First-principles data

Compound & Case & Theory & Remark & Harmonic wavenumber (intensity-weighted mean) [cm-1] \\
\hline
(101) surface of α-cristobalite SiO$_{2}$ with 4.9 Q³ silanols/nm² & band of the twist of CH2 bonded to C and Ru (mixed with the rock of CH2 bonded to C and Ru; 2 modes per cell) at the reacting site after the step O-H* + Ru(EtCp)(dmpd) → O-Ru(dmpd)* + EtCpH (dmpd = 2,4-dimethylpentadienyl), computational cell 1.6 nm² in area & GGA-PBEsol & such values missed their lab check in r2SCAN+rVV10; the product may have lower forms & 820 \\